Calculated properties

We ran DFT-LDA on Ca substituting for Pd in delafossite PdCoO2 (R-3m) (1 in 7) and found that its substitution energy is -2.87 eV. When Nb substituting for Ta in Zr2TaWC4 (P2/m) (1 in 4) is calculated with DFT (PBEsol), the substitution energy is 0.16 eV.